Simulation summary

According to DFT-r2SCAN, beta-Cu3Sb has a n(Cu 3d) per atom summed over filled states of 9.8, an occupied Cu 3d band center relative to the Fermi level of -3.71 eV, a n(Sb 5s) per atom summed over filled states of 1.7, an occupied Sb 5s band center relative to the Fermi level of -10.63 eV, a n(Sb 5p) per atom summed over filled states of 4.1 and an occupied Sb 5p band center relative to the Fermi level of -4.84 eV.

At the DFT-r2SCAN level, NaEuMo2O8 (space group I-4, no. 82) shows a n(Eu 5d) per atom summed over filled states of 1.1, an occupied Eu 5d band center relative to the valence band maximum of -3.11 eV, a n(Eu 4f) per atom summed over filled states of 6.2, an occupied Eu 4f band center relative to the valence band maximum of -0.94 eV, a n(Mo 4d) per atom summed over filled states of 3.4 and an occupied Mo 4d band center relative to the valence band maximum of -3.90 eV.

At the DFT-r2SCAN level, V4Cr2Si3C3 (space group C2/c) shows a n(C 2p) per atom summed over filled states of 3.2 and an occupied C 2p band center relative to the Fermi level of -4.83 eV.

According to r2SCAN+rVV10, C11H16N2O3 (space group P-1, no. 2) has a n(N 2p) per atom summed over filled states of 2.9 and an occupied N 2p band center relative to the valence band maximum of -5.36 eV.